Calculated properties

Q: What does DFT-r2SCAN give for Ba2 Cu1 Pt3 Zn4 (P-4m2)?
A: The g(E_F) is 0.36 per eV per atom.

Task: estimate the r2SCAN+rVV10 result for EuAu3(CN)6·3H2O (P63/mcm).
Answer: g(E_F) 0.28 per eV per atom

Task: estimate the DFT-r2SCAN result for Ba3 Rh2 (R-3).
Answer: g(E_F) 0.47 per eV per atom

Task: estimate the DFT-r2SCAN result for Cu2 Lu1 (Imma).
Answer: g(E_F) 0.51 per eV per atom

Q: What does DFT-r2SCAN give for Nb6 Pd1 Ta1 (Pm-3)?
A: The g(E_F) is 1.50 per eV per atom.

Q: What does DFT-r2SCAN give for Mg3 Pd12 Sn1 (P4/mmm)?
A: The g(E_F) is 0.78 per eV per atom.

Q: What does DFT-r2SCAN give for B2 Ge1 Ta4 W1 (I4/mcm)?
A: The g(E_F) is 0.22 per eV per atom.

Q: What does DFT-r2SCAN give for B1 Mg2 Pt6 (P4/mmm)?
A: The g(E_F) is 0.45 per eV per atom.

Q: What does DFT-r2SCAN give for Au1 Sb1 (Cm)?
A: The g(E_F) is 0.34 per eV per atom.

Q: What does DFT-r2SCAN give for LaAs2 (I41/amd)?
A: The g(E_F) is 0.29 per eV per atom.

Task: estimate the DFT-r2SCAN result for As2 Sc5 Se1 (Pnma).
Answer: g(E_F) 0.65 per eV per atom

Q: What does DFT-r2SCAN give for Ca1 Y1 Zn4 (Immm)?
A: The g(E_F) is 0.48 per eV per atom.